Compound	Space group	Case	Method	Remark	ΔE_sub [eV]
Ta4SnC2As	P-6m2, no. 187	zirconium substituting for tantalum (site 1 of 2), 1/16 substitution	PET-OMat-S (machine-learned potential)	-	-0.94
Sc6MoO12	R-3, no. 148	manganese substituting for scandium, 1/18 substitution	DFT-r2SCAN	-	4.68
ZrAgZnSn	Pmmm, no. 47	germanium substituting for tin, 1/8 substitution	DFT (LDA)	doubtful: it includes the strain energy of another functional's geometry	-0.15
stannite Cu2CdGeSe4	I-42m, no. 121	antimony substituting for germanium, 1/4 substitution	TM	doubtful: it includes the strain energy of another functional's geometry	1.08
monoclinic Nb6C5	-	tantalum substituting for niobium (site 1 of 2), 1/18 substitution	DFT-HSE06	-	-0.08
Ti3AuH3	Pm-3n, no. 223	molybdenum substituting for titanium, 1/12 substitution	DFT-HSE06	doubtful: it includes the strain energy of another functional's geometry	1.21
InVSe2	P-6m2, no. 187	cadmium substituting for indium, 1/9 substitution	SCAN+rVV10	doubtful: it includes the strain energy of another functional's geometry	0.20
Mg3RuPd2Sn3	P-62m, no. 189	germanium substituting for tin, 1/9 substitution	DFT-HSE06	-	0.06
beta-TeI	C2/m, no. 12	bismuth substituting for tellurium (5-fold site), 1/12 substitution	rVV10	-	-0.12
BaSe3	Cmcm, no. 63	iodine substituting for selenium (5-fold site), 1/24 substitution	r2SCAN+D3(BJ)-ATM	doubtful: it includes the strain energy of another functional's geometry	-0.66
epsilon-FeSi-type NiSi	-	beryllium substituting for nickel, 1/16 substitution	PET-OMat-S (machine-learned potential)	-	1.97
TiPd2	I4/mmm, no. 139	arsenic substituting for palladium, 1/18 substitution	DFT-HSE06	-	-0.69
YCu4Ga6	P-6m2, no. 187	germanium substituting for gallium (12-fold site), 1/18 substitution	DFT-r2SCAN	-	0.60
NiAg2Cu5	Pmmm, no. 47	zinc substituting for copper (next to 2 Ag and 10 Cu), 1/20 substitution	r2SCAN+rVV10	-	-0.38
V2GaC	P63/mmc, no. 194	lithium substituting for gallium, 1/8 substitution	DFT-HSE06	-	1.13
Nb	Im-3m, no. 229	substitutional aluminum impurity, 1/32 substitution	vdW-DF3-opt1	-	-0.77